Simulation summary

phonons alone in r²SCAN, at 300 K run on LaNi2Al4Si [Immm] finished: mean free path of electrons at 300 K in r2SCAN = 9.8 nm
r²SCAN run on sodium calcium silver phosphide (NaCa3Ag2P3) [Amm2] finished: density = 4.04 g/cm³, energy above competing phases = 3 meV/atom, cohesive energy = 3.49 eV/atom
r²SCAN run on yttrium nitride (YN6) [P63/m] finished: volume = 16.5 Å³ per atom
HSE run on Rb2PdH4 [I4/mmm] finished: calculated least direct gap = 3.86 eV
r²SCAN+rVV10 run on CuMg2S4Sb [R3m] finished: energy of formation = -0.92 eV per atom
r²SCAN run on F5Na3OTi [P21] finished: net moment = 0.00 μB per atom
r²SCAN with independent particles and r²SCAN's gap, at long wavelengths run on GeHISi [P3m1] finished: long-wave birefringence by independent particles = 0.313, long-wave refractive index by independent particles = 2.63
r²SCAN+rVV10 run on AlB3O6 [Iba2] finished: net moment = 0.00 μB per atom